First-principles data

Within PBEsol + Boltzmann transport with a constant mean free path, full-Heusler LiIrGa2 (DFT-r2SCAN optimised crystal structure) (remark: the same calculation in r2SCAN missed its lab check) is found to have a low-field ordinary Hall constant at 295 K (positive if hole-like) of 0.279 ×10⁻¹⁰ m³/C.

Within HSE06 + Boltzmann transport with a constant mean free path, LaRhIn5 (P4/mmm) (DFT-r2SCAN optimised crystal structure) (remark: the same calculation in r2SCAN missed its lab check) is found to have a weak-field ordinary Hall coefficient at 295 K with the magnetic field along the a axis of 4.01 ×10⁻¹⁰ m³/C, an ordinary Hall coefficient R0 in the low-field limit (T = 295 K, H ∥ c, negative for electrons) of -3.10 ×10⁻¹⁰ m³/C and an ordinary Hall coefficient R0 in the weak-field limit at 295 K, averaged over directions (negative for electron-like carriers) of 1.64 ×10⁻¹⁰ m³/C.

BaCd11 (I41/amd) (DFT-r2SCAN optimised crystal structure) was studied in PBEsol + Boltzmann transport with a constant relaxation time (remark: the same calculation in r2SCAN missed its lab check on Hall coefficients for a constant mean free path; the mean Hall coefficient's sign depends on the scattering that is assumed), where its weak-field ordinary Hall coefficient at 295 K with the magnetic field along the a axis equals -1.39 ×10⁻¹⁰ m³/C, its ordinary Hall coefficient R0 in the low-field limit (T = 295 K, H ∥ c, negative for electrons) equals -4.43 ×10⁻¹⁰ m³/C and its ordinary Hall coefficient R0 in the weak-field limit at 295 K, averaged over directions (negative for electron-like carriers) equals -2.40 ×10⁻¹⁰ m³/C.

MgCd (Pmma) (r2SCAN structure, axes b < a < c) was studied in r2SCAN with spin–orbit coupling + Boltzmann transport with a constant mean free path (remark: the same calculation in r2SCAN missed its lab check), where its weak-field ordinary Hall coefficient at 295 K with the magnetic field along the a axis equals 2.13 ×10⁻¹⁰ m³/C, its initial slope dρ_H/dB of the ordinary Hall resistivity for B ∥ b at 295 K (negative if electron-like) equals 1.17 ×10⁻¹⁰ m³/C, its ordinary Hall coefficient R0 in the low-field limit (T = 295 K, H ∥ c, negative for electrons) equals 2.36 ×10⁻¹⁰ m³/C and its ordinary Hall coefficient R0 in the weak-field limit at 295 K, averaged over directions (negative for electron-like carriers) equals 1.88 ×10⁻¹⁰ m³/C.

Within LAK + Boltzmann transport with a constant mean free path, LaRh2P2 (P4/nmm) (DFT-r2SCAN optimised crystal structure) (remark: the same calculation in r2SCAN missed its lab check; so anisotropic that a polycrystal's value can lie far from the mean) is found to have a weak-field ordinary Hall coefficient at 295 K with the magnetic field along the a axis of 5.58 ×10⁻¹⁰ m³/C, an ordinary Hall coefficient R0 in the low-field limit (T = 295 K, H ∥ c, negative for electrons) of 3.31 ×10⁻¹⁰ m³/C and an ordinary Hall coefficient R0 in the weak-field limit at 295 K, averaged over directions (negative for electron-like carriers) of 4.82 ×10⁻¹⁰ m³/C.

Within r2SCAN + Boltzmann transport with electron-phonon scattering, B2 YCd (Pm-3m) (remark: this method missed its lab check on Hall coefficients for a constant mean free path) is found to have a low-field ordinary Hall constant at 295 K (positive if hole-like) of 0.541 ×10⁻¹⁰ m³/C and a phonon-limited Hall mobility μH at 295 K of 1.9 cm²/(V s).

Al4Ca (I4/mmm) (r2SCAN structure) was studied in PBEsol + Boltzmann transport with a constant relaxation time (remark: the same calculation in r2SCAN missed its lab check on Hall coefficients for a constant mean free path; the mean Hall coefficient's sign depends on the scattering that is assumed; so anisotropic that a polycrystal's value can lie far from the mean), where its weak-field ordinary Hall coefficient at 295 K with the magnetic field along the a axis equals 1.07 ×10⁻¹⁰ m³/C, its ordinary Hall coefficient R0 in the low-field limit (T = 295 K, H ∥ c, negative for electrons) equals -0.857 ×10⁻¹⁰ m³/C and its ordinary Hall coefficient R0 in the weak-field limit at 295 K, averaged over directions (negative for electron-like carriers) equals 0.426 ×10⁻¹⁰ m³/C.

Within r2SCAN + Boltzmann transport with a constant mean free path, LuNiP (P63/mmc) (DFT-r2SCAN optimised crystal structure) (remark: this method missed its lab check) is found to have a weak-field ordinary Hall coefficient at 295 K with the magnetic field along the a axis of -2.21 ×10⁻¹⁰ m³/C, an ordinary Hall coefficient R0 in the low-field limit (T = 295 K, H ∥ c, negative for electrons) of 8.36 ×10⁻¹⁰ m³/C and an ordinary Hall coefficient R0 in the weak-field limit at 295 K, averaged over directions (negative for electron-like carriers) of 1.31 ×10⁻¹⁰ m³/C.

Within PBEsol + Boltzmann transport with a constant mean free path, anyuiite (AuPb2) (DFT-r2SCAN optimised crystal structure) (remark: the same calculation in r2SCAN missed its lab check) is found to have a weak-field ordinary Hall coefficient at 295 K with the magnetic field along the a axis of -2.07 ×10⁻¹⁰ m³/C, an ordinary Hall coefficient R0 in the low-field limit (T = 295 K, H ∥ c, negative for electrons) of 1.78 ×10⁻¹⁰ m³/C and an ordinary Hall coefficient R0 in the weak-field limit at 295 K, averaged over directions (negative for electron-like carriers) of -0.782 ×10⁻¹⁰ m³/C.

h-ZrRuAs (DFT-r2SCAN optimised crystal structure) was studied in PBEsol + Boltzmann transport with a constant relaxation time (remark: the same calculation in r2SCAN missed its lab check on Hall coefficients for a constant mean free path; so anisotropic that a polycrystal's value can lie far from the mean), where its weak-field ordinary Hall coefficient at 295 K with the magnetic field along the a axis equals -0.635 ×10⁻¹⁰ m³/C, its ordinary Hall coefficient R0 in the low-field limit (T = 295 K, H ∥ c, negative for electrons) equals 20.8 ×10⁻¹⁰ m³/C and its ordinary Hall coefficient R0 in the weak-field limit at 295 K, averaged over directions (negative for electron-like carriers) equals 6.50 ×10⁻¹⁰ m³/C.

Within r2SCAN + Boltzmann transport with a constant relaxation time, AlB2-type CaGa2 (P6/mmm) (r2SCAN structure) (remark: this method missed its lab check on Hall coefficients for a constant mean free path; the lattice has imaginary phonons at 295 K in one or more functionals; a component's sign depends on the scattering that is assumed) is found to have a weak-field ordinary Hall coefficient at 295 K with the magnetic field along the a axis of -1.43 ×10⁻¹⁰ m³/C, an ordinary Hall coefficient R0 in the low-field limit (T = 295 K, H ∥ c, negative for electrons) of 13.7 ×10⁻¹⁰ m³/C and an ordinary Hall coefficient R0 in the weak-field limit at 295 K, averaged over directions (negative for electron-like carriers) of 3.61 ×10⁻¹⁰ m³/C.

Ti2GaN MAX phase (DFT-r2SCAN optimised crystal structure) was studied in HSE06 + Boltzmann transport with a constant relaxation time (remark: the same calculation in r2SCAN missed its lab check on Hall coefficients for a constant mean free path), where its weak-field ordinary Hall coefficient at 295 K with the magnetic field along the a axis equals -5.29 ×10⁻¹⁰ m³/C, its ordinary Hall coefficient R0 in the low-field limit (T = 295 K, H ∥ c, negative for electrons) equals -4.01 ×10⁻¹⁰ m³/C and its ordinary Hall coefficient R0 in the weak-field limit at 295 K, averaged over directions (negative for electron-like carriers) equals -4.86 ×10⁻¹⁰ m³/C.

Within r2SCAN with spin–orbit coupling + Boltzmann transport with a constant relaxation time, BaAg (Pnma) (crystal structure from r²SCAN, cell edges b, c, a in order of increasing length) (remark: the same calculation in r2SCAN missed its lab check on Hall coefficients for a constant mean free path; the mean Hall coefficient's sign depends on the scattering that is assumed) is found to have a weak-field ordinary Hall coefficient at 295 K with the magnetic field along the a axis of 6.21 ×10⁻¹⁰ m³/C, an initial slope dρ_H/dB of the ordinary Hall resistivity for B ∥ b at 295 K (negative if electron-like) of -7.88 ×10⁻¹⁰ m³/C, an ordinary Hall coefficient R0 in the low-field limit (T = 295 K, H ∥ c, negative for electrons) of 7.86 ×10⁻¹⁰ m³/C and an ordinary Hall coefficient R0 in the weak-field limit at 295 K, averaged over directions (negative for electron-like carriers) of 2.06 ×10⁻¹⁰ m³/C.

NbNiSi (Pnma) (r2SCAN structure, axes b < a < c) was studied in HSE06 + Boltzmann transport with a constant mean free path (remark: the same calculation in r2SCAN missed its lab check; a component's sign depends on the scattering that is assumed), where its weak-field ordinary Hall coefficient at 295 K with the magnetic field along the a axis equals -2.12 ×10⁻¹⁰ m³/C, its initial slope dρ_H/dB of the ordinary Hall resistivity for B ∥ b at 295 K (negative if electron-like) equals -0.952 ×10⁻¹⁰ m³/C, its ordinary Hall coefficient R0 in the low-field limit (T = 295 K, H ∥ c, negative for electrons) equals -3.20 ×10⁻¹⁰ m³/C and its ordinary Hall coefficient R0 in the weak-field limit at 295 K, averaged over directions (negative for electron-like carriers) equals -2.09 ×10⁻¹⁰ m³/C.

gamma-TiAl (P4/mmm) (r2SCAN structure) was studied in r2SCAN + Boltzmann transport with a constant mean free path (remark: this method missed its lab check; a component's sign depends on the scattering that is assumed; the bands' parts of the mean Hall coefficient nearly cancel, so unequal scattering could change even its sign), where its weak-field ordinary Hall coefficient at 295 K with the magnetic field along the a axis equals -0.352 ×10⁻¹⁰ m³/C, its ordinary Hall coefficient R0 in the low-field limit (T = 295 K, H ∥ c, negative for electrons) equals 0.357 ×10⁻¹⁰ m³/C and its ordinary Hall coefficient R0 in the weak-field limit at 295 K, averaged over directions (negative for electron-like carriers) equals -0.115 ×10⁻¹⁰ m³/C.

Within LAK + Boltzmann transport with a constant relaxation time, LaSn (Cmcm) (relaxed using the r2SCAN functional, c the shortest axis and b the longest) (remark: the same calculation in r2SCAN missed its lab check on Hall coefficients for a constant mean free path; so anisotropic that a polycrystal's value can lie far from the mean) is found to have a weak-field ordinary Hall coefficient at 295 K with the magnetic field along the a axis of 1.51 ×10⁻¹⁰ m³/C, an initial slope dρ_H/dB of the ordinary Hall resistivity for B ∥ b at 295 K (negative if electron-like) of 12.8 ×10⁻¹⁰ m³/C, an ordinary Hall coefficient R0 in the low-field limit (T = 295 K, H ∥ c, negative for electrons) of 5.72 ×10⁻¹⁰ m³/C and an ordinary Hall coefficient R0 in the weak-field limit at 295 K, averaged over directions (negative for electron-like carriers) of 6.68 ×10⁻¹⁰ m³/C.

Within r2SCAN with spin–orbit coupling + Boltzmann transport with a constant mean free path, AuGa (Pnma) (structure optimized with r2SCAN, axes chosen so that c > a > b) (remark: the same calculation in r2SCAN missed its lab check; so anisotropic that a polycrystal's value can lie far from the mean) is found to have a weak-field ordinary Hall coefficient at 295 K with the magnetic field along the a axis of 0.626 ×10⁻¹⁰ m³/C, an initial slope dρ_H/dB of the ordinary Hall resistivity for B ∥ b at 295 K (negative if electron-like) of -1.35 ×10⁻¹⁰ m³/C, an ordinary Hall coefficient R0 in the low-field limit (T = 295 K, H ∥ c, negative for electrons) of -0.327 ×10⁻¹⁰ m³/C and an ordinary Hall coefficient R0 in the weak-field limit at 295 K, averaged over directions (negative for electron-like carriers) of -0.352 ×10⁻¹⁰ m³/C.

Within r2SCAN with spin–orbit coupling + Boltzmann transport with a constant mean free path, LaRh3 (R-3m) (r2SCAN structure) (remark: the same calculation in r2SCAN missed its lab check) is found to have a weak-field ordinary Hall coefficient at 295 K with the magnetic field along the a axis of 0.258 ×10⁻¹⁰ m³/C, an ordinary Hall coefficient R0 in the low-field limit (T = 295 K, H ∥ c, negative for electrons) of 0.764 ×10⁻¹⁰ m³/C and an ordinary Hall coefficient R0 in the weak-field limit at 295 K, averaged over directions (negative for electron-like carriers) of 0.427 ×10⁻¹⁰ m³/C.

Within r2SCAN + Boltzmann transport with a constant relaxation time, La4MgIr (F-43m) (DFT-r2SCAN optimised crystal structure) (remark: this method missed its lab check on Hall coefficients for a constant mean free path) is found to have a low-field ordinary Hall constant at 295 K (positive if hole-like) of -16.7 ×10⁻¹⁰ m³/C.

CsGa7 (R-3m) (r2SCAN structure) was studied in r2SCAN + Boltzmann transport with a constant relaxation time (remark: this method missed its lab check on Hall coefficients for a constant mean free path; a component's sign depends on the scattering that is assumed; so anisotropic that a polycrystal's value can lie far from the mean), where its weak-field ordinary Hall coefficient at 295 K with the magnetic field along the a axis equals -43.4 ×10⁻¹⁰ m³/C, its ordinary Hall coefficient R0 in the low-field limit (T = 295 K, H ∥ c, negative for electrons) equals 22.2 ×10⁻¹⁰ m³/C and its ordinary Hall coefficient R0 in the weak-field limit at 295 K, averaged over directions (negative for electron-like carriers) equals -21.5 ×10⁻¹⁰ m³/C.

Within PBEsol + Boltzmann transport with a constant relaxation time, B2 ScIr (Pm-3m) (DFT-r2SCAN optimised crystal structure) (remark: the same calculation in r2SCAN missed its lab check on Hall coefficients for a constant mean free path) is found to have a low-field ordinary Hall constant at 295 K (positive if hole-like) of 8.13 ×10⁻¹⁰ m³/C.

LiPd2Tl (I4/mmm) (DFT-r2SCAN optimised crystal structure) was studied in r2SCAN with spin–orbit coupling + Boltzmann transport with a constant mean free path (remark: the same calculation in r2SCAN missed its lab check; the mean Hall coefficient's sign depends on the scattering that is assumed; so anisotropic that a polycrystal's value can lie far from the mean), where its weak-field ordinary Hall coefficient at 295 K with the magnetic field along the a axis equals -0.867 ×10⁻¹⁰ m³/C, its ordinary Hall coefficient R0 in the low-field limit (T = 295 K, H ∥ c, negative for electrons) equals 2.02 ×10⁻¹⁰ m³/C and its ordinary Hall coefficient R0 in the weak-field limit at 295 K, averaged over directions (negative for electron-like carriers) equals 0.095 ×10⁻¹⁰ m³/C.

Within r2SCAN + Boltzmann transport with a constant relaxation time, Pd3Pb2Te2 (Pmmn) (r2SCAN-optimized geometry with lattice parameters a < c < b) (remark: this method missed its lab check on Hall coefficients for a constant mean free path) is found to have a weak-field ordinary Hall coefficient at 295 K with the magnetic field along the a axis of 0.669 ×10⁻¹⁰ m³/C, an initial slope dρ_H/dB of the ordinary Hall resistivity for B ∥ b at 295 K (negative if electron-like) of -3.62 ×10⁻¹⁰ m³/C, an ordinary Hall coefficient R0 in the low-field limit (T = 295 K, H ∥ c, negative for electrons) of -8.58 ×10⁻¹⁰ m³/C and an ordinary Hall coefficient R0 in the weak-field limit at 295 K, averaged over directions (negative for electron-like carriers) of -3.85 ×10⁻¹⁰ m³/C.

Within r2SCAN + Boltzmann transport with a constant mean free path, tetragonal tin monophosphide (DFT-r2SCAN optimised crystal structure) (remark: this method missed its lab check; so anisotropic that a polycrystal's value can lie far from the mean) is found to have a weak-field ordinary Hall coefficient at 295 K with the magnetic field along the a axis of -2.99 ×10⁻¹⁰ m³/C, an ordinary Hall coefficient R0 in the low-field limit (T = 295 K, H ∥ c, negative for electrons) of -2.79 ×10⁻¹⁰ m³/C and an ordinary Hall coefficient R0 in the weak-field limit at 295 K, averaged over directions (negative for electron-like carriers) of -2.92 ×10⁻¹⁰ m³/C.